| crystal | system | functional | remark | result |
|---|---|---|---|---|
| the aqueous equilibrium [Ti(OH)4(H2O)2] + NH2OH ⇌ [Ti(NH2O)(OH)3(H2O)] + 2 H2O | ligand, in any protonation state: hydroxylamine | ωB97M-V/SMD//B3LYP-D4 with 12 explicit outer waters | not checked against measurements, and ωB97M-V/SMD's mean absolute error on binding constants is 1.8 log units | log10 of the equilibrium constant at 25 °C 5.9; standard Gibbs energy of reaction at 25 °C -33.7 kJ/mol |
| reaction [Ge(OH)4] + HF ⇌ [GeF(OH)3(H2O)] in aqueous solution | - | PBE0-D3(BJ)/SMD//B3LYP-D4 with 12 explicit outer waters | not checked against measurements, and ωB97M-V/SMD's mean absolute error on binding constants is 1.8 log units | log10 of the equilibrium constant at 25 °C 0.4 |
| the aqueous equilibrium [TiOCl2(H2O)3] + Cl⁻ + H⁺ ⇌ [TiCl3(OH)(H2O)2] + H2O | - | DLPNO-CCSD(T)/CBS//B3LYP-D4 plus ωB97M-V/SMD solvation with no outer waters and a literature proton hydration energy | not checked against measurements, and ωB97M-V/SMD's mean absolute error on binding constants is 8.1 log units; a structure keeps a stray imaginary mode | log10 of the equilibrium constant at 25 °C -0.5 |
| aqueous equilibrium [MoO3Cl]⁻ + Cl⁻ + H2O + H⁺ ⇌ [MoO2Cl2(OH)(H2O)]⁻ | - | r2SCAN-D4/SMD//B3LYP-D4 with 12 explicit outer waters | not checked against measurements, and ωB97M-V/SMD's mean absolute error on binding constants is 1.8 log units | log10 of the equilibrium constant at 25 °C -4.0 |
| reaction [Ge(OH)5]⁻ + Cl⁻ + H⁺ ⇌ [GeCl(OH)4]⁻ + H2O in aqueous solution | - | ωB97M-V/SMD//B3LYP-D4 with no outer waters and a literature proton hydration energy | not checked against measurements, and ωB97M-V/SMD's mean absolute error on binding constants is 8.1 log units | log10 of the equilibrium constant at 25 °C 10.2; standard Gibbs energy of reaction at 25 °C -58.5 kJ/mol |
| solution-phase exchange [NbO(OH)4(H2O)]⁻ + C2H4O2 ⇄ [NbO(C2H3O2)(OH)3(H2O)]⁻ + H2O (solvent: water) | ligand, in any protonation state: acetate | ωB97M-V/SMD//B3LYP-D4 with no outer waters | not checked against measurements, and ωB97M-V/SMD's mean absolute error on binding constants is 8.1 log units | log10 of the equilibrium constant at 25 °C 5.1; standard Gibbs energy of reaction at 25 °C -29.0 kJ/mol |
| complexation reaction [WO2(C2H4O2)(OH)2(H2O)] + C2H4O2 ⇌ [WO2(C2H4O2)2(OH)2] + H2O in aqueous medium | ligand, in any protonation state: acetate | ωB97M-V/SMD//B3LYP-D4 with 12 explicit outer waters | not checked against measurements, and ωB97M-V/SMD's mean absolute error on binding constants is 1.8 log units | log10 of the equilibrium constant at 25 °C -1.4; standard Gibbs energy of reaction at 25 °C 8.1 kJ/mol |
| the aqueous equilibrium [SiO2(OH)2]²⁻ + C2H2O4 ⇌ [Si(C2O4)(OH)4]²⁻ | ligand, in any protonation state: oxalate | PBE0-D3(BJ)/SMD//B3LYP-D4 with no outer waters | not checked against measurements, and ωB97M-V/SMD's mean absolute error on binding constants is 8.1 log units | log10 of the equilibrium constant at 25 °C 21.4 |
| equilibrium in water between reactants [VOF(OH)(H2O)3]⁺ + HF and products [VOF2(H2O)3]⁺ + H2O | - | ωB97M-V/SMD//B3LYP-D4 with 12 explicit outer waters | not checked against measurements, and ωB97M-V/SMD's mean absolute error on binding constants is 1.8 log units | log10 of the equilibrium constant at 25 °C 1.6; standard Gibbs energy of reaction at 25 °C -9.3 kJ/mol |
| complexation reaction [TiF(OH)3(H2O)2] + HF ⇌ [TiF2(OH)2(H2O)2] + H2O in aqueous medium | - | r2SCAN-D4/SMD//B3LYP-D4 with 12 explicit outer waters | not checked against measurements, and ωB97M-V/SMD's mean absolute error on binding constants is 1.8 log units | log10 of the equilibrium constant at 25 °C 6.2 |
| the aqueous equilibrium [Zr(OH)2(H2O)6]²⁺ + C5H8O2 ⇌ [Zr(C5H7O2)(OH)(H2O)4]²⁺ + 3 H2O | ligand, in any protonation state: acetylacetonate | ωB97M-V/SMD//B3LYP-D4 with 12 explicit outer waters | not checked against measurements, and ωB97M-V/SMD's mean absolute error on binding constants is 1.8 log units | log10 of the equilibrium constant at 25 °C 5.0; standard Gibbs energy of reaction at 25 °C -28.8 kJ/mol |
| the aqueous equilibrium [TeO(OH)2(H2O)] + HF ⇌ [TeF(OH)3(H2O)] | - | ωB97M-V/SMD//B3LYP-D4 with no outer waters | not checked against measurements, and ωB97M-V/SMD's mean absolute error on binding constants is 8.1 log units | log10 of the equilibrium constant at 25 °C 6.2; standard Gibbs energy of reaction at 25 °C -35.7 kJ/mol |
| complexation reaction [RuF2(OH)2(H2O)2] + HF ⇌ [RuF3(OH)(H2O)2] + H2O in aqueous medium | - | ωB97M-V/C-PCM//B3LYP-D4 with no outer waters | not checked against measurements, and ωB97M-V/SMD's mean absolute error on binding constants is 8.1 log units | log10 of the equilibrium constant at 25 °C 3.4 |
| complexation reaction [TaF2(OH)3(H2O)] + HF ⇌ [TaF3(OH)2(H2O)] + H2O in aqueous medium | - | ωB97M-V/SMD//B3LYP-D4 with 12 explicit outer waters plus a DLPNO-CCSD(T) correction found without them | not checked against measurements, and ωB97M-V/SMD's mean absolute error on binding constants is 1.8 log units | log10 of the equilibrium constant at 25 °C 3.3 |
| the aqueous equilibrium [MoOCl2(H2O)3] + Cl⁻ + H⁺ ⇌ [MoCl3(OH)(H2O)2] + H2O | - | ωB97M-V/C-PCM//B3LYP-D4 with no outer waters and a literature proton hydration energy | not checked against measurements, and ωB97M-V/SMD's mean absolute error on binding constants is 8.1 log units | log10 of the equilibrium constant at 25 °C -2.9 |
| complexation reaction [Hf(HO2)(OH)3(H2O)2] + H2O2 ⇌ [Hf(HO2)2(OH)2(H2O)2] + H2O in aqueous medium | ligand, in any protonation state: peroxide | ωB97M-V/SMD//B3LYP-D4 with no outer waters | not checked against measurements, and ωB97M-V/SMD's mean absolute error on binding constants is 8.1 log units | log10 of the equilibrium constant at 25 °C -1.0; standard Gibbs energy of reaction at 25 °C 5.5 kJ/mol |